Computed values

crystal & space group & theory & result \\
\hline
InGaTe2 & R3m & HSE06+D3 & theoretical lowest direct bandgap 0.87 eV; D_calc 5.86 g/cm^3; signed distance to the hull of all other phases (positive above) 25 meV atom⁻¹ \\
LiMg₂RuH₇ & P6₃/mmc & HSE & theoretical lowest direct bandgap 4.55 eV; bandgap calculated with spin–orbit coupling (SOC) 4.53 eV \\
SiSF₈ & R3 & HSE & theoretical lowest direct bandgap 7.15 eV \\
ZrSe2S & P21/m & HSE & theoretical lowest direct bandgap 1.39 eV \\